Simulation summary

LDA predicts that a (010) surface slab of Sn2GeSi (thickness t ≈ 8 Å (ordered-cell indices), C substitution at the outermost Ge sites) (remark: doubtful) has an electronic DOS in a window of about ±0.2 eV centered on the Fermi energy of 0.354 states/eV per atom.

GGA-PBE gives a V_O (q = 0) center (site 3 of 3) in orthorhombic Ta2O5 (No. 55) (O-rich limit, 28-atom supercell) a formation energy E_f of 6.1 eV.

BLYP gives Ge substituting for Al in CsAlO2 (Fd-3m) (1 in 8) (remark: doubtful: it includes the strain energy of another functional's geometry) a substitutional energy of 6.9 eV.

GGA-PBE gives tetragonal Ga2Sc2Li (100) (No. 127) (t_film = 6.9 Å) a γ_surf of 1.4 J m-2.

rev-vdW-DF2 gives a nanosheet of monoclinic Ti2TaSe6 (No. 12) (layer number N = 1) an electronic DOS in a window of about ±0.2 eV centered on the Fermi energy of 0.460 states/eV per atom.

r²SCAN gives orthorhombic VTiSi4 (010) (No. 38) (t_film = 6.9 Å) a work function φ of 4.6 eV.

HSE06@PBE gives orthorhombic GeSiO4 (100) (No. 31) (t_film = 7.0 Å) a theoretical direct band gap of 2.841 eV.

GGA-PBE predicts that monoclinic NbTiC2 (No. 10) has a theoretical energy band gap of 0.0 eV.